DFT results

Au4 Ba1 Ca1 Sn2 (space group R-3m) by r²SCAN -> DOS at the Fermi level 0.43 per eV per atom
MgTi2O2(PO4)2 (space group Fdd2) by r²SCAN -> ΔE_hull 91 meV/atom, cohesive energy (E_coh) 5.92 eV atom⁻¹, D_calc 3.20 g/cm³
Cd1 H4 O4 P2 (space group C2/c) by r2SCAN+rVV10 shifted to the HSE06 gap -> refractive index n for 589 nm light polarised at 27° to the c axis 1.64, refractive index at 589 nm in a direction 40° from the a axis 1.68, refractive index n_b at 589 nm 1.69
CsPu3F10 (space group Cm) by r²SCAN -> D_calc 7.71 g/cm³
Ba3Mg7Sn4 (space group C2/m) by r²SCAN -> C11 81.5 GPa, C12 17.8 GPa, C13 10.1 GPa, C22 79.5 GPa, C23 30.0 GPa, C33 58.4 GPa
Ge1 Pd5 Sc1 (space group P4/mmm) by r²SCAN -> Sc 3d partial density of states at the Fermi level per eV per Sc atom 0.18, Pd 4d partial density of states at the Fermi level per eV per Pd atom 0.062, Ge 4s partial density of states at the Fermi level per eV per Ge atom 0.054, Ge 4p partial density of states at the Fermi level per eV per Ge atom 0.19
CsBaAu3H6 (space group R3) by r²SCAN -> electron DOS mass m_de 0.57 m_0, 300 K effective density of conduction-band states N_C 1.1e+19 cm^-3, energy difference between the first and second conduction bands 0.66 eV, hole effective mass 5.0 m_0, DOS effective mass m*_DOS (holes) 8.8 m_0, effective density of states in the valence band at 300 K 6.6e+20 cm^-3
Au1 Rh1 Ta2 (space group Pmmm) by r²SCAN -> Ta 5d orbital occupancy per atom 4.0, occupied Ta 5d band center relative to the Fermi level -2.45 eV, Rh 4d orbital occupancy per atom 8.2, occupied Rh 4d band center relative to the Fermi level -3.03 eV, Au 5d orbital occupancy per atom 9.4, occupied Au 5d band center relative to the Fermi level -5.71 eV